crystal  symmetry  system  theory  remark  electron effective mass [electron masses]  expt.
HgMg₂S₂Se  P3m1, #156  -  LDA  -  0.11  -
Lu₂SSe₂  P6̄m2, #187  -  GGA-PBE  -  1.08  -
PbHfO₃  Amm2, #38  (100)-plane biaxial strain: +2.4%  r²SCAN  -  0.36  -
4H-SiC  P63mc  +2% biaxial strain in the (0001) plane  GLLB-SC  doubtful: the result may have an error that comes from the set-up or the analysis  0.36  unstrained SiC (4H, P63mc): electron mass 0.4 m_e (per valley with 3 valleys, used for Richardson constant on (0001))